Ba2Hf3O9Sr [P-3m1]; GGA-PBEsol (remark: doubtful); enthalpy of formation: -3.41 eV atom⁻¹
Ca2GaGe2Rh6Sn [P-6m2]; OFR2 (remark: doubtful: it includes the strain energy of another functional's geometry); enthalpy of formation: -0.62 eV atom⁻¹
Ca4CdAs [P4/mmm]; GGA-PBEsol; enthalpy of formation: -0.53 eV atom⁻¹
AgScZn2 [Fm-3m]; rSCAN; enthalpy of formation: -0.29 eV atom⁻¹